DFT results

Ag-Cu-Sn compound AgCuSn in I4/mmm, No. 139 by PBEsol → elastic tensor component C33 166.7 GPa, elastic tensor component C44 9.50 GPa, Poisson's ratio (Voigt–Reuss–Hill average) 0.399, longitudinal sound speed in the polycrystalline material 3.590 km/s, polycrystalline shear wave velocity 1.470 km/s, ΘD (elastic) 189.6 K
Sc5Ru4Rh in P4/mmm by PBEsol → elastic tensor component C33 265.0 GPa, elastic tensor component C44 49.22 GPa, Poisson's ratio (Voigt–Reuss–Hill average) 0.328, longitudinal sound speed in the polycrystalline material 5.557 km/s, polycrystalline shear wave velocity 2.809 km/s, ΘD (elastic) 372.7 K
Hf3TiSe5Te3 in P3m1 by HSE06+D3(BJ) → elastic tensor component C33 63.06 GPa, elastic tensor component C44 21.97 GPa, Poisson's ratio (Voigt–Reuss–Hill average) 0.192
W-Mo compound WMo₈ in I4/mmm, No. 139 by PBEsol → elastic tensor component C33 502.5 GPa, elastic tensor component C44 112.0 GPa, Poisson's ratio (Voigt–Reuss–Hill average) 0.301, longitudinal sound speed in the polycrystalline material 6.346 km/s, polycrystalline shear wave velocity 3.386 km/s, ΘD (elastic) 452.9 K
Hf-Fe-Ga compound Hf₅Fe₄Ga in P4/mmm, No. 123 by r2SCAN (remark: doubtful) → elastic tensor component C33 179.2 GPa, elastic tensor component C44 69.41 GPa, Poisson's ratio (Voigt–Reuss–Hill average) 0.194, longitudinal sound speed in the polycrystalline material 3.826 km/s, polycrystalline shear wave velocity 2.358 km/s, ΘD (elastic) 306.6 K
Ti₄C₂SbP in P6̄m2, No. 187 by PBEsol → elastic tensor component C33 312.7 GPa, elastic tensor component C44 131.1 GPa, Poisson's ratio (Voigt–Reuss–Hill average) 0.257, longitudinal sound speed in the polycrystalline material 7.266 km/s, polycrystalline shear wave velocity 4.153 km/s, ΘD (elastic) 578.9 K
LaPt4Au8 in I4/mmm by PBEsol → elastic tensor component C33 202.4 GPa, elastic tensor component C44 50.21 GPa, Poisson's ratio (Voigt–Reuss–Hill average) 0.379
zirconium niobium sulfide (Zr₃NbS₈) in R3̄m, No. 166 by rVV10 → elastic tensor component C33 43.16 GPa, elastic tensor component C44 4.77 GPa, Poisson's ratio (Voigt–Reuss–Hill average) 0.293
BaMgPt2In in I-4m2 by HISS → elastic tensor component C33 122.8 GPa, elastic tensor component C44 26.24 GPa, Poisson's ratio (Voigt–Reuss–Hill average) 0.359
PbHgMgSiP₄ in I4̄, No. 82 by LDA → elastic tensor component C33 102.0 GPa, elastic tensor component C44 37.24 GPa, highest Gamma-point phonon wavenumber of the calculated cell 470.6 1/cm, Poisson's ratio (Voigt–Reuss–Hill average) 0.321, longitudinal sound speed in the polycrystalline material 4.599 km/s, polycrystalline shear wave velocity 2.364 km/s
yttrium telluride (Y₅Te) in P4/mmm, No. 123 by PBEsol → elastic tensor component C33 49.43 GPa, elastic tensor component C44 35.71 GPa, Poisson's ratio (Voigt–Reuss–Hill average) 0.274, longitudinal sound speed in the polycrystalline material 3.884 km/s, polycrystalline shear wave velocity 2.168 km/s, ΘD (elastic) 232.9 K
potassium lanthanum bromide (K₃LaBr₆) in R3̄, No. 148 by PBEsol → elastic tensor component C33 15.66 GPa, elastic tensor component C44 5.69 GPa, Poisson's ratio (Voigt–Reuss–Hill average) 0.341, longitudinal sound speed in the polycrystalline material 2.487 km/s, polycrystalline shear wave velocity 1.221 km/s, ΘD (elastic) 119.6 K
Y-Zn-Al compound Y₂Zn₂Al in P4/mbm, No. 127 by PBEsol → elastic tensor component C33 104.1 GPa, elastic tensor component C44 53.33 GPa, Poisson's ratio (Voigt–Reuss–Hill average) 0.280, longitudinal sound speed in the polycrystalline material 4.760 km/s, polycrystalline shear wave velocity 2.631 km/s, ΘD (elastic) 316.7 K
niobium molybdenum silicide (Nb₂MoSi) in P4₂/mmc, No. 131 by PBEsol → elastic tensor component C33 431.2 GPa, elastic tensor component C44 105.2 GPa, highest Gamma-point phonon wavenumber of the calculated cell 308.6 1/cm, Poisson's ratio (Voigt–Reuss–Hill average) 0.271, longitudinal sound speed in the polycrystalline material 6.764 km/s, polycrystalline shear wave velocity 3.789 km/s
hafnium platinum telluride (Hf₆PtTe₂) in P6̄2m, No. 189 by PBEsol → elastic tensor component C33 189.1 GPa, elastic tensor component C44 67.43 GPa, Poisson's ratio (Voigt–Reuss–Hill average) 0.316, longitudinal sound speed in the polycrystalline material 4.001 km/s, polycrystalline shear wave velocity 2.076 km/s, ΘD (elastic) 252.6 K
Zr4IrGa in I422 by PBEsol → elastic tensor component C33 173.1 GPa, elastic tensor component C44 51.27 GPa, Poisson's ratio (Voigt–Reuss–Hill average) 0.367, longitudinal sound speed in the polycrystalline material 4.596 km/s, polycrystalline shear wave velocity 2.106 km/s, ΘD (elastic) 262.8 K
Sc₄Ge₂O in I4/mmm, No. 139 by PBEsol → elastic tensor component C33 152.0 GPa, elastic tensor component C44 40.31 GPa, Poisson's ratio (Voigt–Reuss–Hill average) 0.281, longitudinal sound speed in the polycrystalline material 6.174 km/s, polycrystalline shear wave velocity 3.405 km/s, ΘD (elastic) 434.1 K
Sc-Rh-Ga compound Sc₂RhGa₃ in P6₃/mmc, No. 194 by PBEsol → elastic tensor component C33 253.7 GPa, elastic tensor component C44 97.40 GPa, Poisson's ratio (Voigt–Reuss–Hill average) 0.232, longitudinal sound speed in the polycrystalline material 5.801 km/s, polycrystalline shear wave velocity 3.427 km/s, ΘD (elastic) 445.5 K
Zr2RuZn in P4/mmm by PBEsol → elastic tensor component C33 180.2 GPa, elastic tensor component C44 56.72 GPa, Poisson's ratio (Voigt–Reuss–Hill average) 0.334, longitudinal sound speed in the polycrystalline material 5.180 km/s, polycrystalline shear wave velocity 2.585 km/s, ΘD (elastic) 333.2 K
Zr-Rh-In compound Zr₂Rh₂In in P4/mbm, No. 127 by PBEsol → elastic tensor component C33 209.4 GPa, elastic tensor component C44 65.30 GPa, Poisson's ratio (Voigt–Reuss–Hill average) 0.343, longitudinal sound speed in the polycrystalline material 5.007 km/s, polycrystalline shear wave velocity 2.448 km/s, ΘD (elastic) 310.8 K
Y₈Ge₅Sn in I4̄, No. 82 by PBEsol → elastic tensor component C33 157.8 GPa, elastic tensor component C44 36.48 GPa, Poisson's ratio (Voigt–Reuss–Hill average) 0.245
Pd-Cd compound Pd₃Cd in P6₃/mmc, No. 194 by PBEsol → elastic tensor component C33 270.0 GPa, elastic tensor component C44 36.96 GPa, Poisson's ratio (Voigt–Reuss–Hill average) 0.380, longitudinal sound speed in the polycrystalline material 4.401 km/s, polycrystalline shear wave velocity 1.934 km/s, ΘD (elastic) 260.6 K
Sc-Fe-Al compound Sc₄FeAl₃ in P4/mmm, No. 123 by PBEsol → elastic tensor component C33 105.5 GPa, elastic tensor component C44 78.50 GPa, Poisson's ratio (Voigt–Reuss–Hill average) 0.256, longitudinal sound speed in the polycrystalline material 6.628 km/s, polycrystalline shear wave velocity 3.796 km/s, ΘD (elastic) 481.9 K
Sc-Pd-Zn-In compound Sc₂Pd₄ZnIn in R3̄m, No. 166 by PBEsol → elastic tensor component C33 224.3 GPa, elastic tensor component C44 30.35 GPa, Poisson's ratio (Voigt–Reuss–Hill average) 0.383, longitudinal sound speed in the polycrystalline material 4.559 km/s, polycrystalline shear wave velocity 1.985 km/s, ΘD (elastic) 263.5 K
BaNiGe in P4/nmm by PBEsol → elastic tensor component C33 22.72 GPa, elastic tensor component C44 7.47 GPa, Poisson's ratio (Voigt–Reuss–Hill average) 0.250, longitudinal sound speed in the polycrystalline material 2.711 km/s, polycrystalline shear wave velocity 1.565 km/s, ΘD (elastic) 173.0 K
Ta-Au compound TaAu₄ in I4/m, No. 87 by r2SCAN → elastic tensor component C33 217.8 GPa, elastic tensor component C44 26.29 GPa, Poisson's ratio (Voigt–Reuss–Hill average) 0.431, longitudinal sound speed in the polycrystalline material 3.423 km/s, polycrystalline shear wave velocity 1.189 km/s, ΘD (elastic) 155.6 K
Co-Ni-Al compound Co₂NiAl₅ in I4mm, No. 107 by PBEsol → elastic tensor component C33 141.1 GPa, elastic tensor component C44 107.1 GPa, Poisson's ratio (Voigt–Reuss–Hill average) 0.348, longitudinal sound speed in the polycrystalline material 6.380 km/s, polycrystalline shear wave velocity 3.080 km/s, ΘD (elastic) 445.0 K
titanium molybdenum silicide (TiMoSi) in P6̄2m, No. 189 by PBEsol → elastic tensor component C33 269.0 GPa, elastic tensor component C44 89.98 GPa, Poisson's ratio (Voigt–Reuss–Hill average) 0.312, longitudinal sound speed in the polycrystalline material 6.937 km/s, polycrystalline shear wave velocity 3.624 km/s, ΘD (elastic) 492.4 K
Pt-Ag-Cu compound Pt₂AgCu₄ in R3m, No. 160 by PBEsol → elastic tensor component C33 302.4 GPa, elastic tensor component C44 50.01 GPa, Poisson's ratio (Voigt–Reuss–Hill average) 0.334, longitudinal sound speed in the polycrystalline material 4.637 km/s, polycrystalline shear wave velocity 2.314 km/s, ΘD (elastic) 326.0 K
Rh-Ni-Al compound Rh₂NiAl₃ in P4/mmm, No. 123 by r2SCAN → elastic tensor component C33 265.4 GPa, elastic tensor component C44 123.8 GPa, Poisson's ratio (Voigt–Reuss–Hill average) 0.298, longitudinal sound speed in the polycrystalline material 6.590 km/s, polycrystalline shear wave velocity 3.533 km/s, ΘD (elastic) 502.9 K
CaLa2Au6 in P6/mmm by PBEsol → elastic tensor component C33 61.21 GPa, elastic tensor component C44 18.73 GPa, highest Gamma-point phonon wavenumber of the calculated cell 149.9 1/cm, Poisson's ratio (Voigt–Reuss–Hill average) 0.413, longitudinal sound speed in the polycrystalline material 2.801 km/s, polycrystalline shear wave velocity 1.077 km/s
Ca-Zn-Al compound Ca₆ZnAl in I4/mmm, No. 139 by PBEsol → elastic tensor component C33 33.19 GPa, elastic tensor component C44 20.82 GPa, Poisson's ratio (Voigt–Reuss–Hill average) 0.236, longitudinal sound speed in the polycrystalline material 4.628 km/s, polycrystalline shear wave velocity 2.721 km/s, ΘD (elastic) 282.0 K